Simulation summary

Compound, Symmetry, Functional, Result
Y₂Ca₃Si₃O₁₂, Ia-3d, r²SCAN, rms displacement along one axis at 298 K (Ca) 0.085 Å; rms displacement along one axis at 298 K (Y) 0.068 Å; rms displacement along one axis at 298 K (Si) 0.064 Å; rms displacement along one axis at 298 K (O) 0.080 Å
BiFe2ScO6, R3, r2SCAN+U, rms displacement along one axis at 298 K (Bi) 0.078 Å; rms displacement along one axis at 298 K (Fe) 0.069 Å; rms displacement along one axis at 298 K (Sc) 0.070 Å; rms displacement along one axis at 298 K (O) 0.080 Å
Sr₅As₃O₁₂F, P6₃/m, r²SCAN, rms displacement along one axis at 298 K (Sr) 0.093 Å; rms displacement along one axis at 298 K (As) 0.077 Å; rms displacement along one axis at 298 K (O) 0.120 Å; rms displacement along one axis at 298 K (F) 0.147 Å
MnLa₂O₆, C2/c, r2SCAN+U, rms displacement along one axis at 298 K (La) 0.077 Å; rms displacement along one axis at 298 K (Mn) 0.079 Å; rms displacement along one axis at 298 K (O) 0.107 Å
Mg₃As₂, Ia-3, r²SCAN, rms displacement along one axis at 298 K (Mg) 0.107 Å; rms displacement along one axis at 298 K (As) 0.094 Å
CsCl-type PdSc, -, r²SCAN, rms displacement along one axis at 298 K (Sc) 0.091 Å; rms displacement along one axis at 298 K (Pd) 0.122 Å
MoNaCs₂Br₆, Fm-3m, r2SCAN+U+rVV10, rms displacement along one axis at 298 K (Cs) 0.171 Å; rms displacement along one axis at 298 K (Na) 0.140 Å; rms displacement along one axis at 298 K (Mo) 0.106 Å; rms displacement along one axis at 298 K (Br) 0.176 Å
Al₂InSb₃, Cc, r2SCAN+rVV10, rms displacement along one axis at 298 K (In) 0.118 Å; rms displacement along one axis at 298 K (Al) 0.110 Å; rms displacement along one axis at 298 K (Sb) 0.105 Å
Rb2CrF6, Fm-3m, r2SCAN+U, rms displacement along one axis at 298 K (Rb) 0.158 Å; rms displacement along one axis at 298 K (Cr) 0.137 Å; rms displacement along one axis at 298 K (F) 0.174 Å
GaCsS₃, P2₁/c, r2SCAN+rVV10, rms displacement along one axis at 298 K (Cs) 0.185 Å; rms displacement along one axis at 298 K (Ga) 0.134 Å; rms displacement along one axis at 298 K (S) 0.151 Å
SnHg₂Se₄, I-4, r2SCAN+rVV10, rms displacement along one axis at 298 K (Hg) 0.163 Å; rms displacement along one axis at 298 K (Sn) 0.115 Å; rms displacement along one axis at 298 K (Se) 0.125 Å
ZrMg₆O₈, Fm-3m, r²SCAN, rms displacement along one axis at 298 K (Mg) 0.075 Å; rms displacement along one axis at 298 K (Zr) 0.056 Å; rms displacement along one axis at 298 K (O) 0.069 Å